{"compound": "InGaZnO4 in a low-density amorphous state at 4.75 g/cm³", "system": "H atom (of a hydroxyl; nearest O at 0.975 and 1.99 Å; its O has Zn at 2.11 Å (which has 4 O), In at 2.24 Å (5 O), Zn at 2.25 Å (4 O)) at interstitial H (charge +1; as a hydroxyl; nearest metals Zn at 2.4 Å, Zn at 2.4 Å, Ga at 2.7 Å, In at 2.9 Å and Zn at 3.4 Å)", "method": "r2SCAN", "remark": "such values missed their lab check, which had only other elements; a learned potential made the glass", "quadrupole coupling C_Q of ²H [MHz]": 0.271, "field-gradient asymmetry η": 0.05}
{"compound": "amorphous oxide of In and Zn in the atomic ratio 5:1", "system": "H atom (neighbours In at 1.92 Å (which has 5 O), In at 1.92 Å (5 O), In at 2.10 Å (5 O); nearest O at 2.35 and 2.43 Å) at interstitial H (charge -1; as H on metal; nearest metals In at 1.9 Å, In at 1.9 Å, In at 2.1 Å, In at 3.0 Å and In at 3.2 Å)", "method": "HSE06 on r²SCAN geometries", "remark": "such values missed their lab check, which had only other elements; a learned potential made the glass; usually not the lowest form at this charge", "quadrupole coupling C_Q of ²H [MHz]": -0.040, "field-gradient asymmetry η": 0.41}